1. TaSe4 in P4/mcc, #124: DFT-PBEsol bulk modulus B0 55 GPa